ωB97M-V/SMD//B3LYP-D4 run on CH3C(O)OOH + Si(GeH3)(SiH3)2(SiH2OH) → CH3COOH + Si(GeH3)(SiH3)2(OSiH2OH) (in water), undissociated molecules at 1 mol/L in pure water, no explicit solvent (remark: checked against only a few measurements) finished: Gibbs energy of reaction at 25 °C = -502.3 kJ/mol, electronic energy of reaction = -509.8 kJ/mol
r²SCAN+rVV10//rev-vdW-DF2 run on CH3N(CH2)CH3 on Al/Sc-terminated Al3Sc(111) (remark: the same calculation in rev-vdW-DF2 missed its lab check) finished: formation energy (against CH4(g), NH3(g) and H2(g)) = 2.33 eV
ωB97M(2)//PBE0-D3(BJ) run on gas-phase reaction Mg(acac)2(NHMe2) → Mg(acac)2 + HNMe2, acac: acetylacetonato (remark: not checked against measurements) finished: bond dissociation enthalpy at 298 K = 68.4 kJ/mol
PBE0-D3(BJ)//ωB97X-D3(BJ) run on ionizing collision of an electron with a free PFCl molecule producing PF + Cl⁺ + 2e (remark: not checked against measurements) finished: thermochemical threshold energy at 0 K = 16.53 eV
LDA run on wurtzite-type AlN with gallium substituted on 66.7% of the cation sites, stress-free, one quasi-random Ga32Al16N48 cell, uniform polarization reversal through the layered hexagonal structure (remark: not checked against measurements) finished: switching barrier = 419.3 meV per formula unit, energy of the reversed state relative to the start, with the dopants left in place = 0.0 meV per formula unit
r²SCAN+rVV10 run on bare Cu(111), full inhibitor layer of trimethoxy(phenyl)silane (bound by SiPh(OMe)3 → SiC9H13O3* + ½ H2), 1.48 nm² cell, 2.0 molecules per nm² (remark: the full layer is unfavourable at 200 °C and 100 Pa; this layer may not form) finished: diameter of the widest opening once the most weakly held molecule is removed = 3.1 Å, fraction of the surface covered by the molecules' van der Waals spheres = 0.99, diameter of the widest opening = 0.5 Å, mean height of the molecules' top atoms above the surface = 6.5 Å
r²SCAN molecular dynamics run on bare cubic TaN(100), recoil ejection of N from the surface, kick along the outward normal to the N atom, which has 5 N-Ta bonds to the surface and is outermost, 0.77 nm² cell at 0 K, one trajectory after a recoil of 7.99 eV finished: gain in potential energy (at 5.21 fs) = 0.69 eV, gain in potential energy (at 10.87 fs) = 2.44 eV, gain in potential energy (at 16.46 fs) = 4.35 eV, gain in potential energy (at 25.55 fs) = 6.16 eV, gain in potential energy (at 38.98 fs) = 7.00 eV, gain in potential energy (at 55.73 fs) = 7.24 eV
transition-state theory on optB88-vdW//r²SCAN+rVV10 run on Si(100)-2×1:H, with a single H on every dimer atom, reaction AsH3 → AsH2* + H* (opening one of the surface's Si-Si bonds), 1.18 nm² cell, gas at 10 Pa (remark: r2SCAN+rVV10 missed its lab check on sticking probabilities) finished: log10 of the net rate per site in s⁻¹, ignoring competing reactions (150 °C) = -16.9, log10 of the net rate per site in s⁻¹, ignoring competing reactions (250 °C) = -13.4, log10 of the net rate per site in s⁻¹, ignoring competing reactions (350 °C) = -11.0, log10 of the net rate per site in s⁻¹, ignoring competing reactions (450 °C) = -9.3
PW6B95-D3(BJ)//ωB97X-D3(BJ) run on reactant complex of the gas-phase abstraction Al(CH3CH(CH3)O)(CH3)2 + OH → Al(CH3CH(CH3)O)(CH2)(CH3) + H2O, doublet (remark: not checked against measurements) finished: enthalpy at 298 K relative to the separated reactants = -218.3 kJ/mol
optB88-vdW//r²SCAN+rVV10 run on bare Ru(0001), reaction Hf(NEtMe)4 → Hf(NEtMe)3* + NEtMe* (Hf(NEtMe)4 = tetrakis(ethylmethylamido)hafnium) at a full inhibitor layer of butylphosphonic acid (bound by BuPO3H2 → PC4H10O3* + ½ H2; 5.7 per nm²), less one molecule per cell,, 1.57 nm² cell (remark: not checked against measurements; a surface atom is drawn up, over an unknown barrier; from a constrained structure, not a true saddle; the reference layer relaxed to a lower form) finished: transition-state energy (relative to the separated reactants) = 5.61 eV, activation barrier (from the adsorbed state) = 6.55 eV, shift of the transition-state energy by the inhibitor (inhibited less uninhibited surface, each at its best site) = 7.92 eV
r²SCAN on r²SCAN+rVV10 geometries run on pristine (-111) facet of m-HfO2, intact adsorbed HCOOH, coverage 0.76 per nm² (remark: at best metastable, as a reacted form is lower) finished: shift of the vacuum level by the adsorbate (relative to the adsorbate-free surface) = -0.23 eV
B2GP-PLYP-D3(BJ)//ωB97X-D3(BJ) run on the gas-phase dissociative ionization e⁻ + SeF4 → SeF3⁺ + F + 2 e⁻ (remark: not checked against measurements) finished: thermochemical threshold energy at 0 K = 12.59 eV
HSE06 run on Cl_i in a-Ga2O3, at a site where it rests at charge -1 as a chloride ion, with Cl bonded to Ga at 2.30 Å, Ga at 2.56 Å, Fermi level at the conduction band minimum, against ½Cl2 (remark: a learned potential made the glass; not checked against measurements; one site in one model) finished: formation energy (charge -1) = -0.85 eV
RPBE//rev-vdW-DF2 run on reaction Al(acac)(CH3)2* → Al(CH3)2* + acac* on Rh(211), acac: acetylacetonate (remark: this method puts whole depositions too far uphill) finished: reaction energy (each species adsorbed separately) = -0.33 eV
CCSD(T)//ωB97X-D3(BJ) run on gas-phase dissociative electron attachment e⁻ + Al(Me-amd) → Al + Me-amd⁻, Me-amd: N,N'-dimethylacetamidinato (remark: not checked against measurements) finished: thermochemical threshold energy at 0 K = 2.66 eV
transition-state theory on rev-vdW-DF2//r²SCAN+rVV10 run on a-Al2O3 (7.2 OH/nm²), isopropoxodimethylaluminium adsorbed on a full inhibitor layer of acetic acid (bound by AcOH + OH* → C2H3O2* + H2O; 5.4 per nm²), less one molecule per cell,, 1.11 nm² cell, gas at 10 Pa (remark: not checked against measurements; one patch of a glass that a learned potential made; the reference layer relaxed to a lower form; the slab has a lower form; with estimated vibrations) finished: log10 of the equilibrium fractional coverage by the intact molecule, ignoring reactions (250 °C) = -4.1